Calculated properties

compound	system	method	remark	result
CoSi2(111) (bare, Si-Co-Si termination)	Cl atom (in Cl2MoO; bonded to Mo) of reacted MoOCl4 (split into Cl2MoO (on Co and Si), Cl (on Si) and Cl (on Co and Si)), surface coverage 0.91 nm⁻²	r²SCAN+rVV10	other products may be lower	bond length Cl-Mo 2.29 Å; height above the adsorbate-free surface's top heavy atom 3.2 Å
distorted cubic TaN(100) without adsorbates	Cl atom (in Cl4MoO; bonded to Mo, and to Ta of the surface; one of 3 alike) of reacted MoOCl4 (split into Cl4Mo (on N and Ta) and O (on Ta)), surface coverage 0.65 nm⁻²	r²SCAN+rVV10	the thin slab distorts; the surface is metastable, as it has a lower form; other products may be lower	bond length Cl-Mo 2.47 Å; bond length Cl-Ta (to the surface) 2.40 Å; height above the adsorbate-free surface's top heavy atom 1.9 Å